DFT results

Compound  Symmetry  System  Theory  Result
Ga₂SeTe₂  -  isolated sheet  DFT (PBE)  density of states within about 0.2 eV of the Fermi energy 0.401 states/eV per atom
AuGaSe₂  R3m  -  SCAN  density of states within about 0.2 eV of the Fermi energy 0.216 states/eV per atom; average band velocity magnitude at EF 3.767 10⁵ m/s
Pt₄GeSi  P-6m2  -  r2SCAN+rVV10  density of states within about 0.2 eV of the Fermi energy 0.400 states/eV per atom
HfV₃N₄  Cmmm  -  vdW-DF-C09  density of states within about 0.2 eV of the Fermi energy 0.673 states/eV per atom; spin polarization around the Fermi energy 26.08 %; largest atomic spin magnetic moment 0.635 μB